Simulation summary

According to DFT (PBEsol), Sc₄CoCu₃(110) (space group P4/mmm) (6.7 Å film) has a DOS within ~0.2 eV of E_F of 0.918 states/eV per atom and a largest single-site spin moment (m_max) of 0.000 μ_B.